crystal & space group & case & functional & remark & result \\
\hline
InAl3P3Sb & Pmm2 & +2% uniaxial strain along [001], other dimensions held & r²SCAN & doubtful & hole mass (harmonic mean over directions) 0.281 m_e \\
Co3N & P6322 & - & MS1 & - & net magnetic moment 0.8 μB per atom \\